When the reaction Ru(C6H6)(chd·H)* + H2 → Ru(chd·H)(H2)* + C6H6 (with the co-reactant's H-H bond parted) on Ru(C₆H₆)(chd)-exposed amorphous HfO₂ (6.7 OH·nm⁻²) carrying O-Ru(C₆H₆)(chd·H)* from reaction with O-H* (1.19 nm² cell) is calculated with ωB97M-V//r2SCAN+rVV10 (remark: not checked against measurements; a structure isn't fully relaxed; one patch of a glass that a learned potential made), the reaction energy (from the separated reactants to the adsorbed products) is -0.45 eV, the reaction energy (from the separated reactants to the separated products) is 0.45 eV and the desorption energy of the gaseous product is 0.90 eV.

When the reaction Si-H* + Hf(MeCp)2Me(OMe) → Si-OMe* + HfH(MeCp)2Me (Hf(MeCp)2Me(OMe) = methoxo(methyl)bis(methylcyclopentadienyl)hafnium) on SiO₂(101) in the α-cristobalite phase functionalized with Si-H groups at 4.9 nm⁻² (1.63 nm² cell) is calculated with rev-vdW-DF2//r2SCAN+rVV10 (remark: not checked against measurements), the reaction energy (from the separated reactants to the adsorbed products) is -0.12 eV, the reaction energy (from the separated reactants to the separated products) is 0.36 eV and the desorption energy of the gaseous product is 0.48 eV.

We ran rev-vdW-DF2//r2SCAN+rVV10 on the reaction C8H18O3P* + H2O → OctPO3H2 + OH* at a full inhibitor layer of octylphosphonic acid (bound by OctPO3H2 → PC8H18O3* + ½ H2; 5.7 per nm²) on clean Ru(0001) surface (1.57 nm² cell) (remark: r2SCAN+rVV10 missed its lab check on layers' densities and losses; other bonds change too) and found that its reaction energy (from the separated reactants to the separated products) is 1.76 eV.

We ran r2SCAN+rVV10 on the reaction MoO2Cl2 → MoO2Cl* + Cl* at a full inhibitor layer of octylphosphonic acid (bound by OctPO3H2 → PC8H18O3* + ½ H2; 5.0 per nm²), less one molecule per cell, on bare TiN(100) (1.78 nm² cell) (remark: not checked against measurements; its electronic state is in doubt) and found that its reaction energy (from the separated reactants to the adsorbed products) is -0.13 eV.